Task: estimate the r²SCAN+rVV10 result for a surface Hf atom (bonded to 4 O and 2 F, and to Br of the adsorbate; 1.1 Å below the adsorbate-free surface's top heavy atom) beside intact adsorbed HBr on (001) facet of monoclinic-phase HfO₂, fluorinated to 7.6 bridging F per nm² (coverage 0.95 per nm²) (remark: one of several forms of this termination; the surface is metastable, as it has a lower form; at best metastable, as a reacted form is lower).
Answer: d_min(Hf–O) 1.94 Å, distance from Hf to its farthest bonded O neighbor 2.20 Å, d_min(Hf–F) 2.10 Å, distance from Hf to its farthest bonded F neighbor 2.14 Å and interatomic distance of the Hf-Br bond (substrate to adsorbate) 3.03 Å